Computed values

Task: estimate the PBE0-1/3 result for SnHfS4 (space group P3m1).
Answer: calculated smallest direct gap 3.871 eV

Task: estimate the r²SCAN result for Cs2HgPbS4 (space group C2).
Answer: static permittivity 11.2

Task: estimate the PET-OMat-S (machine-learned potential) result for GaRbBr2Cl (space group P-1).
Answer: volume 38.6 Å³/atom

Task: estimate the BEEF-vdW result for Mg3Si2 (space group P4/mbm).
Answer: volume 19.1 Å³/atom

Q: What does PBEsol give for Hg2SiS4 (space group I-4)?
A: The bulk modulus is 36 GPa.

Q: What does r²SCAN give for ZrWGe2Si2 (space group C2/m)?
A: The phonon-limited resistivity at 300 K is 18.7 μΩ cm.

Task: estimate the PET-OMAD-S (machine-learned potential) result for W4Ta (space group R-3m) (+2% isotropic strain within the (11-20) plane).
Answer: energy relative to the unstrained cell 15.81 meV/atom and mean in-plane stress, positive in tension 7.692 GPa

Task: estimate the LDA result for Ga2ScN3 (space group Imm2) (using the ScIn2N3 cell parameters).
Answer: calculated band gap 1.41 eV

Q: What does r²SCAN give for ordered Mg0.75Hg0.25Te (space group P-43m)?
A: The bulk modulus is 38 GPa.

Q: What does r2SCAN+rVV10 give for Nb2W2Te5Se3 (space group Pm)?
A: The volume is 24.6 Å³/atom.

Q: What does M06-2X give for Mg3Cd5S5Te3 (space group P3m1)?
A: The calculated smallest direct gap is 3.095 eV.

Q: What does r²SCAN give for BaSI (space group Immm)?
A: The mean electron mass is 0.80 m_e.

Task: estimate the PBEsol result for Sc2Sr2O2S3 (space group C2/m).
Answer: energy of formation -2.58 eV/atom

Q: What does MACE-MPA-0 (machine-learned potential) give for MgHfB4 (space group P6/mmm) (superlattice period 1 + 1)?
A: The energy of formation is -0.58 eV/atom.

Q: What does r2SCAN+SOC give for γ'-molybdenum monocarbide?
A: The density of states within about 0.2 eV of the Fermi level is 0.332 states/eV per atom.

Q: What does evGW@r2SCAN give for CuInSnTe4 (space group I-4)?
A: The calculated smallest direct gap is 1.249 eV.